Calculated properties

r2SCAN meta-GGA run on orthorhombic Ag6AsAu2 (space group #71), fixed Au2Ag6Sb cell (remark: doubtful) finished: average DOS within approximately ±0.2 eV of the Fermi level = 0.319 states/eV per atom
HSE06 hybrid DFT run on trigonal AlSnV6 (space group #147) finished: calculated energy band gap = 0.00 eV
rSCAN run on trigonal BaO6Rh2Sr (space group #156) finished: average DOS within approximately ±0.2 eV of the Fermi level = 0.572 states/eV per atom
r2SCAN meta-GGA run on tetragonal Ba3Hf2S7 (space group #139) finished: CBM effective mass = 0.28 m0
DFT (PBEsol) run on rhombohedral IrNiSnZr (space group #160), -2.4% strain applied along the [11-20] axis (remark: doubtful: the cells may differ in a second way, such as a distortion that only some of them made, so their differences needn't come from the stated change) finished: shortest Zr–X distance (X in the first shell) = 2.632 Å
HSE06 hybrid DFT run on orthorhombic AsB8P6Sb (space group #38) finished: CBM effective mass = 0.29 m0
revTPSS run on InTlF6 (space group R-3) finished: calculated energy band gap = 3.04 eV
HSE06 hybrid DFT run on Fe3Au2 (space group P4/mmm), on the lattice of Fe3Ni2 (remark: doubtful: it relaxed to a cell whose proportions differ from the given one's by over 8%) finished: calculated energy band gap = 0.00 eV